B27 titanium monosilicide, Al as a dilute alloying solute by DFT (r2SCAN) (remark: it replaces Si) → solution enthalpy at the solid solubility limit 0.55 eV, volume change ΔV 3.9 Å³ per solute atom
rock-salt ScS (Fm-3m), dilute Al solute by DFT (r2SCAN) (remark: it replaces S) → solution enthalpy at the solid solubility limit 0.93 eV, volume change ΔV 8.9 Å³ per solute atom
orthorhombic In2PdSr (Cmcm, no. 63), Au as a dilute alloying solute by DFT (r2SCAN) (remark: it replaces Pd) → solution enthalpy at the solid solubility limit 0.07 eV, volume change ΔV 4.7 Å³ per solute atom
τ-Co23B6, P as a dilute alloying solute by DFT (r2SCAN) (remark: it replaces Co) → solution enthalpy at the solid solubility limit 0.57 eV, volume change ΔV -1.9 Å³ per solute atom
tetragonal Ta3B2 (P4/mbm, no. 127), Cu as a dilute alloying solute by DFT (r2SCAN) (remark: it replaces B) → solution enthalpy at the solid solubility limit 1.03 eV, volume change ΔV 7.6 Å³ per solute atom
orthorhombic ditungsten carbide, dilute Zr substitutional on W by DFT (r2SCAN) → solution enthalpy at the solid solubility limit 0.34 eV, volume change ΔV 4.7 Å³ per solute atom
Ti7TaC8 (Fm-3m), dilute Cu solute by DFT (r2SCAN) (remark: it replaces C) → solution enthalpy at the solid solubility limit 2.06 eV, volume change ΔV 9.0 Å³ per solute atom
orthorhombic In2IrLa (Cmcm, no. 63), Cr as a dilute alloying solute by DFT (r2SCAN) (remark: it replaces In) → solution enthalpy at the solid solubility limit 0.46 eV, volume change ΔV -4.7 Å³ per solute atom, impurity moment μ_imp 3.6 μB
awaruite (Ni3Fe), Te as a dilute alloying solute by DFT (r2SCAN) (remark: it replaces Fe) → solution enthalpy at the solid solubility limit 1.25 eV, volume change ΔV 8.6 Å³ per solute atom
BaIr2Al9 (P6/mmm), dilute Sn solute by DFT (r2SCAN) (remark: it replaces Al) → solution enthalpy at the solid solubility limit 0.50 eV, volume change ΔV 4.5 Å³ per solute atom
hexagonal SnRhSm (P-62m, no. 189), Sc as a dilute alloying solute by DFT (r2SCAN) (remark: it replaces Sm) → solution enthalpy at the solid solubility limit 0.37 eV, volume change ΔV -7.8 Å³ per solute atom
tetragonal Ni2SrP2 (I4/mmm, no. 139), Mn as a dilute alloying solute by DFT (r2SCAN) (remark: it replaces Ni) → solution enthalpy at the solid solubility limit 0.29 eV, volume change ΔV 2.9 Å³ per solute atom, impurity moment μ_imp 2.8 μB
TaNiB2 (Pnma), dilute Ir solute by DFT (r2SCAN) (remark: it replaces Ni) → solution enthalpy at the solid solubility limit 0.90 eV, volume change ΔV 6.1 Å³ per solute atom
hexagonal Ti5Ge3 (P63/mcm, no. 193), La as a dilute alloying solute by DFT (r2SCAN) (remark: it replaces Ti) → solution enthalpy at the solid solubility limit 2.11 eV, volume change ΔV 17.1 Å³ per solute atom
hexagonal HfNi2Sb (P63/mmc, no. 194), Pt as a dilute alloying solute by DFT (r2SCAN) (remark: it replaces Ni) → solution enthalpy at the solid solubility limit 0.57 eV, volume change ΔV 7.4 Å³ per solute atom
Co2AlSi2 (P-3m1), dilute Sn solute by DFT (r2SCAN) (remark: it replaces Si) → solution enthalpy at the solid solubility limit 1.49 eV, volume change ΔV 10.0 Å³ per solute atom
B2 NiAl (Pm-3m), dilute P solute by DFT (r2SCAN) (remark: it replaces Al) → solution enthalpy at the solid solubility limit 0.89 eV, volume change ΔV -1.9 Å³ per solute atom
L12 Mn3Ge (Pm-3m), dilute P solute by DFT (r2SCAN) (remark: it replaces Ge) → solution enthalpy at the solid solubility limit 0.96 eV, volume change ΔV -4.1 Å³ per solute atom
HfMnSb2 (P-3m1), dilute V solute by DFT (r2SCAN) (remark: it replaces Mn) → solution enthalpy at the solid solubility limit -0.03 eV, volume change ΔV -0.7 Å³ per solute atom, impurity moment μ_imp 2.3 μB
antiperovskite tetramanganese nitride, Al as a dilute alloying solute by DFT (r2SCAN) (remark: it replaces Mn) → solution enthalpy at the solid solubility limit 1.31 eV, volume change ΔV -1.7 Å³ per solute atom, impurity moment μ_imp -0.3 μB
Heusler GaMnCo2 (Fm-3m, no. 225), Sn as a dilute alloying solute by DFT (r2SCAN) (remark: it replaces Ga) → solution enthalpy at the solid solubility limit 0.26 eV, volume change ΔV 7.4 Å³ per solute atom
C49 zirconium disilicide, Ir as a dilute alloying solute by DFT (r2SCAN) (remark: it replaces Si) → solution enthalpy at the solid solubility limit 1.72 eV, volume change ΔV 1.4 Å³ per solute atom
ε-SnAg3, In as a dilute alloying solute by DFT (r2SCAN) (remark: it replaces Sn) → solution enthalpy at the solid solubility limit -0.03 eV, volume change ΔV -2.1 Å³ per solute atom
cubic AgCu4Zr (F-43m, no. 216), Mn as a dilute alloying solute by DFT (r2SCAN) (remark: it replaces Ag) → solution enthalpy at the solid solubility limit 0.19 eV, volume change ΔV -0.4 Å³ per solute atom, impurity moment μ_imp 4.1 μB